rev-vdW-DF2 run on Mg6Pd2AlGa in Pmm2 (remark: doubtful: it includes the strain energy of another functional's geometry) finished: energy of mixing from Mg3PdGa and Mg3PdAl in the Pmmn structure = 0.342 meV/atom